Computed values

crystal, case, theory, remark, isotropic hyperfine coupling constant a_iso of ⁴³Ca [MHz], anisotropic ⁴³Ca hyperfine constant b (A∥ = a + 2b) [MHz]
sapphire (aluminum oxide), "Si_{Al}-Ca_{Al}, charge -1, spin 1/2, about C1 symmetry, nucleus: Ca with 6 O at 2.06 to 2.29 Å, part of the defect, 3.1 Å from the atom with the most spin", HSE06, this charge is never the stable one; the isotropic part lacks core polarization, -0.08, -0.10